Relaxed structures from a DFT study of one Ga atom on free-standing monolayer 1H-MoSe2 with O in place of one Se of the upper face

They can include metastable forms and reference structures, such as a clean host or a free molecule. Learned potentials proposed many of the starting structures, and made any amorphous part.

A slab (GaMo27OSe53, net moment 1 μB), relaxed in r2SCAN+rVV10:
82
Lattice="14.8664 8.5831 0 -14.8664 8.5831 0 0 0 17" pbc="T T F"
Se 0.083 0.536 6.385
Se -2.073 13.91 6.531
Se 11.521 8.621 6.916
Ga -0.603 15.588 6.904
Se -1.698 2.98 6.973
Se 1.722 2.971 7.011
Se 9.801 5.684 7.027
Se -4.988 2.89 7.062
Se -6.624 5.721 7.14
Se 3.32 5.743 7.116
Se 6.579 5.704 7.109
Se -3.327 5.751 7.099
Se 0.005 5.774 7.073
Se -11.542 8.55 7.122
Se -4.991 8.554 7.14
Se -1.661 8.57 7.117
Se 1.671 8.58 7.126
Se 4.959 8.58 7.129
Se 8.228 8.583 7.07
Se -3.372 11.322 7.082
Se -9.903 11.428 7.122
Se -6.644 11.404 7.115
Se 0.042 11.394 7.104
Se 6.588 11.448 7.137
Se -8.276 8.564 7.154
Se 3.31 11.442 7.157
Se 4.952 14.295 7.163
Se 1.595 14.332 7.322
Mo -1.572 0.979 8.469
Mo -3.296 15.239 8.532
Mo 1.573 1.028 8.585
Mo -3.309 3.813 8.713
Mo 0.004 3.826 8.668
Mo 8.251 6.674 8.731
Mo 9.937 9.533 8.671
Mo -1.675 12.335 8.66
Mo -4.97 12.381 8.728
Mo 3.307 3.825 8.76
Mo -8.259 6.659 8.817
Mo -4.963 6.657 8.795
Mo -1.656 6.662 8.761
Mo 1.655 6.67 8.77
Mo 4.963 6.672 8.786
Mo -9.935 9.539 8.793
Mo -6.625 9.522 8.804
Mo -3.326 9.498 8.786
Mo -0.002 9.51 8.775
Mo 3.32 9.521 8.799
Mo 6.622 9.529 8.775
Mo 1.652 12.33 8.831
Mo -8.264 12.391 8.781
Mo 4.96 12.391 8.824
Mo 8.263 12.384 8.777
Mo -11.523 6.653 8.852
Mo 0.245 15.5 9.214
O 0.001 0.204 9.6
Se 11.711 8.56 10.191
Se -1.616 2.755 10.273
Se -4.876 14.345 10.309
Se -1.659 14.319 10.285
Se 1.601 2.819 10.351
Se 4.939 2.865 10.44
Se -3.289 5.676 10.42
Se -0.005 5.674 10.394
Se 3.299 5.71 10.436
Se 6.635 5.725 10.429
Se -11.704 8.644 10.386
Se -1.655 8.552 10.435
Se 1.649 8.562 10.441
Se 4.983 8.569 10.449
Se 8.33 8.579 10.385
Se -0.069 11.424 10.41
Se 9.951 11.394 10.381
Se -6.596 11.457 10.432
Se -3.297 11.455 10.387
Se -9.876 5.712 10.502
Se -6.594 5.691 10.46
Se -8.291 8.583 10.465
Se -4.966 8.564 10.46
Se 3.317 11.397 10.482
Se 6.633 11.42 10.452
Se 1.788 14.193 10.615

A slab (GaMo27OSe53, net moment 1 μB), relaxed in r2SCAN+rVV10:
82
Lattice="14.8664 8.5831 0 -14.8664 8.5831 0 0 0 17" pbc="T T F"
Se 14.797 8.55 5.489
Ga 14.803 8.562 7.655
Se -1.655 2.839 8.158
Se 1.604 2.818 8.164
Se -4.969 2.876 8.194
Se 4.931 2.87 8.184
Se -9.946 5.743 8.189
Se -6.63 5.738 8.197
Se -3.319 5.722 8.197
Se -0.019 5.716 8.191
Se 3.279 5.715 8.192
Se 6.596 5.738 8.192
Se 9.917 5.748 8.182
Se -11.649 8.602 8.167
Se -8.299 8.6 8.191
Se -4.974 8.599 8.201
Se -1.668 8.593 8.201
Se 1.635 8.59 8.199
Se 4.941 8.594 8.201
Se 8.266 8.605 8.194
Se 11.613 8.626 8.176
Se -6.62 11.461 8.192
Se -3.302 11.473 8.196
Se -0.014 11.458 8.196
Se 3.275 11.465 8.198
Se 6.588 11.46 8.199
Se 1.607 14.345 8.16
Se -1.611 14.357 8.176
Mo -1.526 0.938 9.806
Mo 1.468 0.879 9.781
Mo -3.302 3.802 9.848
Mo -0.025 3.778 9.831
Mo 3.262 3.789 9.838
Mo 6.587 3.826 9.845
Mo -8.293 6.695 9.848
Mo 1.632 6.672 9.849
Mo 8.26 6.694 9.844
Mo 11.592 6.714 9.824
Mo -9.974 9.549 9.838
Mo 9.934 9.556 9.848
Mo -4.959 12.423 9.845
Mo 1.621 12.439 9.85
Mo 3.239 15.289 9.829
Mo 0.022 15.402 9.81
Mo -6.624 3.83 9.855
Mo -4.973 6.684 9.855
Mo -1.669 6.676 9.852
Mo 4.936 6.676 9.85
Mo -0.015 9.549 9.857
Mo 6.602 9.55 9.854
Mo -6.638 9.554 9.85
Mo -3.316 9.559 9.855
Mo 3.283 9.552 9.856
Mo -1.645 12.441 9.85
Mo 4.927 12.418 9.851
O 14.842 8.59 10.834
Se -1.64 2.793 11.502
Se 1.593 2.767 11.478
Se -4.959 2.868 11.506
Se 4.92 2.864 11.496
Se -6.635 5.741 11.509
Se -3.316 5.715 11.508
Se -0.017 5.697 11.496
Se 3.278 5.701 11.501
Se 6.601 5.735 11.502
Se -9.961 5.755 11.495
Se 9.933 5.758 11.489
Se -11.696 8.613 11.475
Se -8.312 8.605 11.5
Se -4.978 8.601 11.506
Se -1.669 8.59 11.511
Se 1.636 8.584 11.511
Se 4.942 8.59 11.506
Se 8.274 8.6 11.503
Se 11.647 8.605 11.488
Se -6.62 11.466 11.502
Se -3.303 11.482 11.505
Se -0.015 11.471 11.509
Se 3.273 11.471 11.509
Se 6.586 11.461 11.509
Se -1.614 14.397 11.493
Se 1.583 14.382 11.504
